Task: estimate the SevenNet-l3i5 (machine-learned potential) result for a neutral Mo vacancy (site 1 of 3) in TiMo7N8 (P3m1) (32-atom cell, from the pure elements).
Answer: formation energy E_f 1.4 eV

Task: estimate the DFT (PBE) result for a neutral W vacancy in tungsten hemicarbide (P-31m) (W-rich case, periodic cell with 27 atoms).
Answer: formation energy E_f 1.6 eV

Q: What does PET-OMAD-S (machine-learned potential) give for neutral antisite B on the P sublattice in BAlPSb (Pmm2) (32 atoms per supercell, pure elements as reference)?
A: The formation energy E_f is 0.5 eV.

Q: What does MACE-MPA-0 (machine-learned potential) give for a neutral Se-on-S antisite in a sheet of Ga2SeS (48-atom cell, from the pure elements)?
A: The formation energy E_f is 0.1 eV.

Q: What does DFT (PBE) give for a neutral Sr vacancy in TiZrSr2O6 (I4/m) (40 atoms per supercell, pure elements as reference) (remark: doubtful: it includes the strain energy of another functional's geometry)?
A: The formation energy E_f is 8.3 eV.

Q: What does DFT (PBEsol) give for a neutral N vacancy (site 4 of 6) in In2AlN3 (Cm) (24-atom cell, from the pure elements)?
A: The formation energy E_f is 1.3 eV.

Task: estimate the DFT (PBE) result for a neutral C interstitial in LiTiO2 (I41/amd) (32-atom cell, from the pure elements).
Answer: formation energy E_f 4.9 eV

Q: What does optB88-vdW give for neutral antisite Si on the Sn sublattice in ordered Sn0.125Si0.375Ge0.5 (Pmm2) (32 atoms per supercell, pure elements as reference)?
A: The formation energy E_f is -0.2 eV.

Task: estimate the DFT-LDA result for a neutral Te vacancy (site 3 of 4) in kochkarite (PbBi4Te7) (P-3m1) (36-atom cell, from the pure elements) (remark: doubtful: it includes the strain energy of another functional's geometry).
Answer: formation energy E_f 1.9 eV

Task: estimate the DFT (PBE) result for a neutral N interstitial in metallic silver (27 atoms per supercell, pure elements as reference) (remark: doubtful: it includes the strain energy of another functional's geometry).
Answer: formation energy E_f 3.6 eV

Task: estimate the PW91 result for a neutral B interstitial in Nb8CN7 (P-3m1) (32 atoms per supercell, pure elements as reference) (remark: doubtful: it includes the strain energy of another functional's geometry).
Answer: formation energy E_f 5.4 eV

Q: What does DFT (PBE) give for a neutral La vacancy in rock-salt lanthanum monoantimonide (Fm-3m) (La-rich case, periodic cell with 32 atoms)?
A: The formation energy E_f is 5.4 eV.

Task: estimate the r2SCAN meta-GGA result for a neutral Te vacancy in Mg3CdS3Te (P3m1) (32 atoms per supercell, pure elements as reference).
Answer: formation energy E_f 3.1 eV

Q: What does DFT (PBE) give for a neutral O vacancy (3-fold site) in m-hafnium(IV) oxide (Hf-rich case, periodic cell with 24 atoms)?
A: The formation energy E_f is 1.1 eV.

Q: What does DFT (PBE) give for a neutral Se vacancy (site 2 of 3) in Zn5SSe3Te (Imm2) (30 atoms per supercell, pure elements as reference)?
A: The formation energy E_f is 3.5 eV.

Task: estimate the DFT-LDA result for a neutral Ge-on-Si antisite (site 2 of 4) in SnSi4C3Ge2 (Cm) (30-atom cell, from the pure elements).
Answer: formation energy E_f 0.3 eV